{"formula": "interface of InxGa1−xAs (x = 0.375) with InxAl1−xP (x = 0.5), coherently strained to (001)-oriented In0.25Ga0.75As", "xc": "HSE06 + SOC", "electron barrier from In0.375Ga0.625As into In0.5Al0.5P [eV]": 0.526, "hole barrier from In0.375Ga0.625As into In0.5Al0.5P [eV]": 0.737, "calculated Eg(In0.375Ga0.625As) [eV]": 0.770, "calculated Eg(In0.5Al0.5P) [eV]": 2.03}
{"formula": "F-43m ZnS(110) on an I41/a AgTcO4(001) substrate, lattice match 2", "xc": "r2SCAN+rVV10", "interface separation energy [J/m2]": 0.569, "shortest distance across the interface [Å]": 2.10, "interface dipole potential step ΔV [eV]": -0.0381}
{"formula": "I4mm Pb2ZrTiO6(110) [perovskite (100)] on a Pm-3m BaSnO3(100) substrate", "xc": "r2SCAN+rVV10", "interface separation energy [J/m2]": 2.67, "shortest distance across the interface [Å]": 1.97, "interface dipole potential step ΔV [eV]": 1.82}
{"formula": "monolayer α-In2Se3 (tetrahedral In down) on Cu(110)", "xc": "r2SCAN+rVV10 with HSE06 band edges", "remark": "this method failed a lab check: a barrier's change between two contacts, against spectra", "electron barrier height [eV]": 0.183, "hole barrier height [eV]": 1.36}
{"formula": "I41md TaAs(101)/F-43m GaSb(110) Schottky contact", "xc": "r2SCAN+rVV10 with HSE06 band edges", "remark": "this method failed a lab check: a barrier's change between two metals on one substrate", "electron barrier height [eV]": 0.229, "hole barrier height [eV]": 0.386}
{"formula": "Pnma NdBO3(011) on P63/mmc MoS2(0001)", "xc": "r2SCAN+rVV10 with HSE06 band edges", "remark": "4f levels left out", "hole barrier from NdBO3 into MoS2 [eV]": -0.116, "electron barrier from MoS2 into NdBO3 [eV]": 4.86}
{"formula": "hexagonal HoZrPt", "sg": "No. 189", "xc": "r²SCAN", "relative mass increase Δm/m0 for the first Mg uptake step [%]": 5.4}
{"formula": "Fm-3m MgO(100) on Pm-3m SrZrO3(100)", "xc": "r2SCAN+rVV10 with HSE06 band edges", "hole barrier from MgO into SrZrO3 [eV]": -0.0510, "electron barrier from SrZrO3 into MgO [eV]": 1.79}
{"formula": "P-3m1 SiTe2(0001)/P63mc ZnO(0001)A Schottky contact", "xc": "r2SCAN+rVV10 with HSE06 band edges", "remark": "this method failed a lab check: a barrier's change between two metals on one substrate", "electron barrier height [eV]": -0.0229, "hole barrier height [eV]": 2.54}
{"formula": "P4/nmm SnO(001) on Pbam Bi2Al4O9(010)", "xc": "r2SCAN+rVV10 with HSE06 band edges", "hole barrier from SnO into Bi2Al4O9 [eV]": 2.07, "electron barrier from Bi2Al4O9 into SnO [eV]": -1.54}
{"formula": "cubic Bi2Cd2O7", "sg": "No. 227", "xc": "r²SCAN", "bulk modulus K [GPa]": 133}
{"formula": "V(110) on an orthorhombic perovskite-type YAlO3(100) substrate", "xc": "r2SCAN+rVV10 with HSE06 band edges", "electron barrier height [eV]": 2.47}